DFT results

formula & space group & system & measured & theory & calculated bandgap [eV] \\
\hline
tetragonal SnCsClIBr & P4/mmm, tetragonal & -1.2% uniaxial strain along [100] & - & r²SCAN & 0.31 \\
NaSnN & P63mc & - & - & PBE+D3+SOC & 1.05 \\
trigonal AlIn$_5$N$_6$ & P31m, trigonal & - & - & PBE0@PBE & 1.97 \\
trigonal HgCd$_5$S$_5$Se & P31m, trigonal & - & - & rSCAN & 1.15 \\
InGaAl2N4 & Pm & +2.25% biaxial strain in the (010) plane, other dimensions held & - & HSE06@PBE & 2.51 \\
monoclinic Ni$_6$Pt$_2$GeSi$_7$ & Pm, monoclinic & -1% biaxial strain in the (001) plane & - & GGA-PBE & 0.00 \\
cubic AgBa$_2$O$_6$I & Fm$\bar{3}$m, cubic & at 9 GPa & - & HSE & 0.90 \\
rhombohedral GeSb$_2$S$_4$ & R3m, rhombohedral & -0.5% uniaxial strain along [0001] & - & r2SCAN+rVV10 & 0.23 \\
orthorhombic Pt$_2$GePb & Pmn2$_1$, orthorhombic & - & - & WC & 0.00 \\
tetragonal CoCuBaAs$_2$ & I$\bar{4}$m2, tetragonal & - & - & GGA-PBE & 0.00 \\
rutile nickel fluoride & - & - & band gap = 9.0 eV & GGA-PBE & 1.37 \\
Mg2CdZn2O5 & R3m & - & - & DFT-LDA & 0.57 \\